First-principles data

β-Si3N4(0001) with surface group densities of 6.0 nm⁻² for NH2 and 6.0 nm⁻² for NH, etch step (*N)2(*NH)SiCl + HF(g) → (*N)(*NH)SiClF + *NH (HF breaking the Si-N back bond (to *N)), supercell cross-section 1.50 nm² | HSE06-D3(BJ)//r²SCAN+rVV10 with a ωB97M-V cluster correction (remark: not checked against measurements) | adsorption energy before reaction (negative if bound) -0.77 eV | reaction energy (from the separated reactants to the product) 0.24 eV
α-cristobalite SiO2(101) with 4.9 single silanols per nm², reaction O-Ge(OEt)3* + H2O → O-Ge(OH)(OEt)2* + EtOH (co-reactant's ligand exchange; following O-H* + Ge(OEt)4 → O-Ge(OEt)3* + EtOH; the grafted Ge is bonded to one O of the surface), 1.63 nm² cell | HSE06-D3(BJ)//r²SCAN+rVV10 with a ωB97M-V cluster correction (remark: not checked against measurements) | adsorption energy before reaction (negative if bound) -0.74 eV | reaction energy (from the separated reactants to the separated products) 0.36 eV | reaction energy (from the separated reactants to the adsorbed products, before desorption) -0.50 eV | desorption energy of the gaseous product 0.85 eV
2×1-reconstructed Si(100) with each dimer atom terminated by one H, reaction Si-H* + FeCp2 → Si-Fe(C5H5)* + CpH (ligand exchange on a hydrogen-ended surface), periodic surface cell, 1.18 nm² | rev-vdW-DF2//r²SCAN+rVV10 (remark: not checked against measurements) | adsorption energy before reaction (negative if bound) -0.50 eV | reaction energy (from the separated reactants to the adsorbed products, before desorption) 1.34 eV
clean Ge(111)-2×2 with adatoms, reaction GaCl3(g) → GaCl2* + Cl* (dissociative adsorption; GaCl2 goes to the Ge rest atom and Cl to the Ge adatom) at an adatom and the nearest rest atom (bare Ge and bare Ge), 1.66 nm² cell | rev-vdW-DF2//r²SCAN+rVV10 (remark: not checked against measurements) | adsorption energy before reaction (negative if bound) -1.62 eV | reaction energy (from the separated reactants to the product) -1.27 eV
bare GaP(110) surface, etch step CCl4(g) → CCl3 (near the surface, with no covalent bond to it) + Cl (on 1 Ga) (CCl4 breaking its C-Cl bond), 1.25 nm^2 surface supercell | r²SCAN+rVV10 (remark: not checked against measurements) | adsorption energy before reaction (negative if bound) -0.47 eV | reaction energy (from the separated reactants to the product) -0.30 eV
a-Al2O3 with 7.2 OH/nm², reaction O-H* + InMe3 → O-InMe2* + CH4 (first ligand exchange), periodic surface cell, 1.11 nm² | ωB97M-V//r²SCAN+rVV10 (remark: not checked against measurements; one patch of a glass that a learned potential made) | adsorption energy before reaction (negative if bound) -1.27 eV | reaction energy (from the separated reactants to the separated products) -2.32 eV | reaction energy (from the separated reactants to the adsorbed products, before desorption) -2.53 eV | desorption energy of the gaseous product 0.21 eV
hydroxylated anatase TiO2(001) (4.7 terminal OH nm⁻²), reaction O-H* + GaMe3 → O-GaMe2* + CH4 (first ligand exchange), periodic surface cell, 1.28 nm² | rev-vdW-DF2//r²SCAN+rVV10 (remark: not checked against measurements) | adsorption energy before reaction (negative if bound) -0.73 eV | reaction energy (from the separated reactants to the separated products) -1.48 eV | reaction energy (from the separated reactants to the separated products, at the best site found) -1.97 eV | reaction energy (from the separated reactants to the adsorbed products, before desorption) -1.64 eV | desorption energy of the gaseous product 0.15 eV
H-terminated 4H-SiC(000-1), one H per top C atom, etch step (*Si)3CH + Br(g) → (*Si)3C• + HBr(g) (Br• taking H), 0.98 nm^2 surface supercell | RPBE//r²SCAN+rVV10 (remark: not checked against measurements; on the hexagonally stacked one of this polytype's two terraces; the gas has taken charge in one state, which semilocal DFT tends to put too low; without the halogen atom's spin-orbit coupling) | adsorption energy before reaction (negative if bound) -0.77 eV